{"formula": "BH adsorbed on Ir(211) precovered with 14.6 F per nm²", "case": "1.09 nm² cell", "xc": "r2SCAN+rVV10//rev-vdW-DF2", "remark": "the same calculation in rev-vdW-DF2 missed its lab check on clean surfaces; the layer rearranges into a higher form than its reference, and a lower one may exist; the layer has a lower arrangement that the search missed", "ΔE_f [BH3(g)/H2(g) reference] [eV]": -1.79, "change in adsorbate binding energy from the clean surface (positive = weakened, negative = strengthened) [eV]": 0.98}
{"formula": "dissociative electron capture by RhH(PF3)4 in the gas phase giving RhH(PF3)3 + PF3⁻", "xc": "B2GP-PLYP-D3(BJ)//ωB97X-D3(BJ)", "remark": "not checked against measurements", "E_th (thermochemical, 0 K) [eV]": 1.88}
{"formula": "isolated Ru adatom on a monolayer of Cu grown pseudomorphically on Ru(0001)", "xc": "RPBE", "remark": "the same calculation in r2SCAN+rVV10 missed its lab check on metal adatoms; the adatom is metastable, as it's lower once it enters or rearranges the surface; it's partly embedded in the top layer; the added element's arrangement is assumed", "energy change on adsorbing an isolated atom on the surface (negative if bound) [eV]": -3.255}
{"formula": "monoclinic (P21/c) ZrO2 with Ce on 6.25% of the cation sites, with the dopants filling adjacent cation planes in turn, normal to the polar phase's c axis", "case": "stress-free, Zr30Ce2O64 cell", "xc": "r2SCAN+rVV10", "remark": "not checked against measurements", "relative energy with respect to the ferroelectric Pca2_1 phase [meV per formula unit]": -19.1}
{"formula": "Co on Al sites at the (211) twin boundary in θ-CuAl2", "case": "replacing the least crowded aluminum atom, one solute atom for every 0.74 nm²", "xc": "r2SCAN", "remark": "not checked against measurements", "segregation energy from substitutional solution in the CuAl2 bulk (negative when the solute is bound) [eV]": -0.30}
{"formula": "gaseous PH(OH)", "case": "name: hydrido(hydroxo)phosphorus", "xc": "ωB97X-D3(BJ)", "ZPVE [eV]": 0.597}
{"formula": "wurtzite beryllium oxide", "case": "substitutional C on the Be site (CBe), +2 charge state, 1 × 10²⁰ defects per cm³, excluding scattering by free carriers, isotropic average", "xc": "HSE06 (partly with r2SCAN force constants) + T-matrix and Boltzmann transport", "remark": "the same calculation in r2SCAN missed its lab check on dopants that give free carriers; the defect's scattering is probably a little low", "300 K lattice thermal conductivity with phonon MFPs boundary-limited to 20 nm [W/(m K)]": 40.7, "300 K lattice thermal conductivity with phonon MFPs boundary-limited to 100 nm [W/(m K)]": 84.5, "300 K lattice thermal conductivity with phonon MFPs boundary-limited to 1000 nm [W/(m K)]": 143}
{"formula": "amorphous SiO2 with 1.4 free OH per nm²", "case": "etch step (*O)3Si(OH) + HF(g) + H2O(g) → (*O)2SiF(OH) + *OH + H2O(g) (HF breaking the Si-O back bond, with H2O as the proton's relay), at the Si that starts bonded to O at 1.62, O at 1.63, O at 1.65 and O at 1.66 Å, whose 1.66 Å bond breaks, 1.45 nm² cell", "xc": "RPBE//r2SCAN+rVV10", "remark": "not checked against measurements; one patch of a glass that a learned potential made; one site of one small amorphous model; other bonds change too; the surface is metastable, as it has a lower form", "energy of the separated products relative to the separated reactants [eV]": -1.26, "energy required to desorb the volatile reaction product [eV]": 0.28}
{"formula": "bare molybdenum(110)", "case": "reaction Mo(CO)6 → Mo(CO)5* + CO* at a full inhibitor layer of trimethylamine (bound by NMe3 → C3H8N* + ½ H2; 3.3 per nm²), 1.54 nm² surface unit cell", "xc": "rev-vdW-DF2//r2SCAN+rVV10", "remark": "not checked against measurements; the top may be a constrained point on the way into the layer", "transition-state energy relative to the separated reactants [eV]": -0.05, "transition-state destabilization by the inhibitor (positive if raised), inhibited minus uninhibited surface at their respective best sites [eV]": 4.58}
{"formula": "GeAsSe", "sg": "Pnna", "case": "F on Se's site", "xc": "DD-RSH-CAM", "remark": "a charge may not be stable; this method missed its lab check", "ε(+/0) − E_v [eV]": 1.30, "donor ionization energy (+/0) [eV]": 1.18, "acceptor ionization energy (0/-) [eV]": 1.44, "E_c − ε(0/-) [eV]": 1.04}
{"formula": "amorphous In-Ga-Zn-O (In:Ga:Zn = 2:1:1)", "case": "O atom (bonded to 2 In and 1 Ga; 2.93 Å from the defect) at interstitial H (charge -1; as H on metal; nearest metals Ga at 1.7 Å, Ga at 1.7 Å, Ga at 2.8 Å, Ga at 3.1 Å and Zn at 3.3 Å)", "xc": "LAK on r2SCAN geometries", "remark": "such values missed their lab check; a learned potential made the glass; usually not the lowest form at this charge", "¹⁷O quadrupolar coupling constant C_Q [MHz]": 5.15}
{"formula": "removal of one oxygen atom from an isolated CrO(OH) molecule to leave Cr(OH)", "xc": "CCSD(T)//ωB97X-D3(BJ)", "remark": "not checked against measurements; some of this molecule's thresholds have a large triples correction", "bond strength (BDE, 0 K) [eV]": 5.64}
{"formula": "SiI2N(C(CH3)(NCH3))(CH3) adsorbed on Ni/Si-terminated NiSi(010) (axes b < a < c)", "xc": "RPBE//rev-vdW-DF2", "remark": "the same calculation in rev-vdW-DF2 missed its lab check", "E_f vs. CH4(g), NH3(g), SiH4(g), HI(g) and H2(g) [eV]": 3.32}
{"formula": "V_O near the interfaces of a Hf0.5Zr0.5O2/SiO2 bilayer on Si(001)", "case": "within the amorphous SiO2 layer adjoining the upper (001) silicon surface, at a distance of 2.2 Å from interface 1, 2 Si in the site's first shell", "xc": "TASK", "remark": "one site in one model; one charge is only metastable; not converged with the cell's size; the same calculation in HSE06 missed its lab check", "+2/+1 trap level above the silicon valence band edge [eV]": -1.61, "+1/0 trap level above the silicon valence band edge [eV]": -0.49}
{"formula": "cubic Si (silicon)", "sg": "Fd-3m", "case": "B_Si at a Lomer edge dislocation, Burgers vector 1/2⟨110⟩, line along ⟨110⟩, glide plane (001), core structure: 5/7 ring, one defect per 15.4 Å of line", "xc": "r2SCAN", "remark": "this method missed its lab check; the crystal between the cell's cores is strongly sheared", "E_b to the dislocation (E_b > 0 attractive), E_F − E_VBM = 0.21 eV [eV]": 0.85, "E_b to the dislocation (E_b > 0 attractive), E_F − E_VBM = 0.54 eV [eV]": 0.85}
{"formula": "gas-phase dissociative electron attachment e⁻ + BH(OEt) → B(OEt) + H⁻", "xc": "ωB97M-V//ωB97X-D3(BJ)", "remark": "not checked against measurements", "E_th (thermochemical, 0 K) [eV]": 1.48}
{"formula": "orthorhombic YCoSi2", "sg": "Cmcm", "case": "r2SCAN-relaxed structure, c < a < b", "xc": "HSE06 + Boltzmann transport with a constant mean free path", "remark": "the same calculation in r2SCAN missed its lab check; so anisotropic that a polycrystal's value can lie far from the mean", "initial slope dρ_H/dB of the ordinary Hall resistivity for B ∥ a at 295 K (negative if electron-like) [×10⁻¹⁰ m³/C]": 1.63, "ordinary low-field Hall coefficient R_H for B ∥ b at 295 K (negative for electrons) [×10⁻¹⁰ m³/C]": 0.851, "low-field ordinary Hall coeff. (295 K, B ∥ c, n-type negative) [×10⁻¹⁰ m³/C]": 1.70, "ordinary Hall coefficient R_0 in the weak-field limit at 295 K, averaged over directions (negative for electron-like carriers) [×10⁻¹⁰ m³/C]": 1.39}
{"formula": "amorphous In-Ga-Zn-O (In:Ga:Zn = 2:1:2)", "case": "O atom (bonded to 1 In and 2 Zn; 3.56 Å from the defect) at an O vacancy (charge 0; the missing O was bonded to 2 In and 2 Zn; nearest metals In at 2.0 Å, In at 2.2 Å, Zn at 2.6 Å, Zn at 3.1 Å and In at 3.7 Å)", "xc": "HSE06 on r2SCAN geometries", "remark": "such values missed their lab check; a learned potential made the glass; it may ionize in a larger cell", "¹⁷O quadrupolar coupling constant C_Q [MHz]": 4.42}
{"formula": "gas-phase reaction WF5(OEt) → WF5 + OEt", "xc": "ωB97M-V//PBE0-D3(BJ)", "remark": "not checked against measurements; unsure, as CCSD(T) disagrees", "bond dissociation enthalpy, ΔH_298 [kJ mol⁻¹]": 362.1, "free energy change ΔG for the reaction at 298 K, 1 bar [kJ mol⁻¹]": 302, "free energy change ΔG for the reaction at 500 K, 1 bar [kJ mol⁻¹]": 260, "free energy change ΔG for the reaction at 700 K, 1 bar [kJ mol⁻¹]": 219}
{"formula": "dissociative (e,2e) reaction of gas-phase AlFBr leading to neutral AlBr and the F⁺ ion", "xc": "r2SCAN-D4//ωB97X-D3(BJ)", "remark": "not checked against measurements", "E_th (thermochemical, 0 K) [eV]": 22.44}
{"formula": "reaction cyclo[CH2CH2CH2CH2CH2CH2]* → cyclo[CH2CH2CH2CH2CH2CH]* + H* on Mo/N-terminated β-Mo2N(001)", "xc": "RPBE//rev-vdW-DF2", "remark": "the reactant is unbound in this method, so this means little", "E_a from the adsorbed reactant [eV]": 1.06}
{"formula": "loss of O⁻ from Ti(O)H2 on gas-phase electron attachment to leave neutral TiH2", "xc": "PBE0-D3(BJ)//ωB97X-D3(BJ)", "remark": "not checked against measurements", "E_th (thermochemical, 0 K) [eV]": 5.35}
{"formula": "amorphous Al2O3 with 7.2 OH/nm²", "case": "reaction O-[C4H12NSi]* + WCl5 → O-WCl4* + [C4H12NSi]Cl at a full inhibitor layer of bis(dimethylamino)dimethylsilane (bound by SiMe2(NMe2)2 + H* → SiC4H12N* + C2H7N; 1.8 per nm²), 1.11 nm² surface unit cell", "xc": "optB88-vdW//r2SCAN+rVV10", "remark": "not checked against measurements; from a constrained structure, not a true saddle; one patch of a glass that a learned potential made; the slab has a lower form; the true top may be higher", "transition-state energy relative to the separated reactants [eV]": -0.63, "reaction barrier from the adsorbed state [eV]": 0.43}
{"formula": "the gas-phase dissociative ionization e⁻ + TiClBr3 → TiBr3 + Cl⁺ + 2 e⁻", "xc": "r2SCAN-D4//ωB97X-D3(BJ)", "remark": "not checked against measurements", "E_th (thermochemical, 0 K) [eV]": 17.19}